* 2H-SnS₂ (P-3m1): r2SCAN+rVV10 E_f -0.52 eV/atom; vs expt.: formation enthalpy = -153.6 kJ/mol (298 K)
* Cu₂In₂TeS₃ (C2): r2SCAN+rVV10 compression modulus 69 GPa
* Sc₅Si₄ (Pnma), (121)-oriented surface: GGA-PBEsol vacuum work function 2.75 eV
* Ruddlesden-Popper Ba₂PbO₄ (I4/mmm): r²SCAN shear modulus of elasticity 48 GPa, elastic modulus 123 GPa
* Hg₇Cd₈OsTe₈Se₈ (P1): HSE06 calculated band gap 0.11 eV
* MnVO₄ (C2/c), (011)-oriented surface: r²SCAN (remark: on (011), C next to Mn, H to Mn and O) Ea(CH₄(g) dissociative adsorption, this run's XC functional) 0.84 eV, activation energy for CH₄* dissociation (this run's DFT functional) 1.08 eV, saddle-point energy for dissociating CH₄ with the trial's exchange-correlation functional 0.84 eV
* Cu₂Cd₃P₁₀ (R3m): the study of doping limits (r2SCAN+rVV10, against HSE06's band edges) n-type Fermi-level pinning position below the conduction band edge 0.40 eV, p-type doping limit above the VBM 0.80 eV, minimum of the electron and hole doping limits 0.40 eV
* In2TeS (P-6m2): r2SCAN+rVV10 atomic volume 30.8 Å3/atom
* CuGaTeSe (I2₁2₁2₁), Ni replacing Ga (Ni_Ga): r2SCAN+rVV10, against HSE06's band edges acceptor charge transition level referenced to the VBM 0.16 eV, deepest defect energy level (above the VBM or below the CBM, whichever is closer) 0.16 eV
* spinel CdSc₂Se₄: HSE06 p-type Fermi surface complexity factor calculated with the HSE06 hybrid functional 1.9, minimum effective mass of holes over all directions at the HSE06 level 0.64 m_e, mh* in the heaviest direction (HSE06) 0.64 m_e, HSE06 minimum direct VB1–VB2 splitting near the VBM 0.00 eV, assured Nv*K* for holes (HSE06) 1.9, assured m*_DOS,h (HSE06) 0.97 m_e
* TaPt₃ (P2₁/m), (001)-oriented surface: r²SCAN surface energy per unit area 2.02 J m⁻²
* Nb6RhAu (Pm-3), (210) surface: GGA-PBEsol vacuum work function 4.23 eV
* NaErCl₄ (P2/c): r²SCAN compression modulus 22 GPa
* Ni₃Ge₄ (C2/m): r²SCAN calculated density 7.88 g/cm3, decomposition energy ΔEd (compound minus competing phases) 37 meV atom⁻¹, cohesive energy per atom 4.40 eV/atom, N(EF) 0.41 per eV per atom
* Li3Be2PbAs (P-4m2), no spin: r²SCAN E_f -0.21 eV/atom
* Nb5Ge3C (P63/mcm), (10-12) surface: r²SCAN surface energy per unit area 2.18 J m⁻²
* MgZn2-type YRe₂, (10-12)-oriented surface: r²SCAN surface energy per unit area 2.39 J m⁻²
* PbMg7Sb8F40 (P1), (110) surface: r²SCAN surface energy per unit area 0.37 J m⁻²
* L21 ScPd₂Al, neutral missing Pd atom (v_Pd): r2SCAN with the RPA's correction Pd vacancy formation energy with RPA correction 1.69 eV
* Y2OsC2 (Pnma), (011) surface: r²SCAN surface energy per unit area 1.71 J m⁻²
* PbY₂Te₄ (Pnma): HSE06 calculated minimum direct band gap 1.78 eV, calculated fundamental gap including spin–orbit effects 1.44 eV
* K₂MnAs₂ (Ibam), (010)-oriented surface: PET-MAD, on structures that it relaxed and DFT didn't (remark: on (010), next to As, K and Mn) MLIP activation barrier Ea for N₂ dissociation from the gas phase at MLIP-optimized geometries 4.07 eV, ΔE‡(N₂* dissociation, MLIP//MLIP) 4.20 eV, transition-state energy for N₂ dissociation (MLIP energies and geometries) 4.069 eV, N₂ dissociation final-state energy EFS (adjacent fragments, ML potential energies and geometries) 2.71 eV
* Mg₈AgBe₇Si₁₆P₃₂ (I-4): r²SCAN calculated density 2.47 g/cm3, decomposition energy ΔEd (compound minus competing phases) 61 meV atom⁻¹, cohesive energy per atom 3.94 eV/atom
* Tb₃Ir₃Ga₈ (Immm): r²SCAN E_f -0.75 eV/atom